an As vacancy near the interface of pseudomorphic In0.5Ga0.5P on GaAs(001), 4.9 Å into the GaAs from interface 1, at a site bonded to 4 Ga, Fermi level at the VBM of GaAs, against grey As; DFT-HSE06 (remark: one site in one model; not checked against measurements); formation energy (charge +3): 3.17 eV; formation energy (charge +2): 3.25 eV; formation energy (charge +1): 3.00 eV; formation energy (charge 0): 3.75 eV; formation energy (charge -1): 4.40 eV